Ga₃₆PN₃₅ (P3m1, trigonal) / r2SCANh / E_form: -0.6 eV/atom